Computed values

Crystal	Symmetry	System	Functional	Calculated widest band gap in the vicinity of the Fermi level [eV]	Calculated E<sub>LUMO</sub> − E<sub>HOMO</sub> [eV]
Ag<sub>5</sub>SnP<sub>2</sub>Se<sub>8</sub>	P1	well-separated dopants	hybrid DFT (HSE06)	1.131	1.131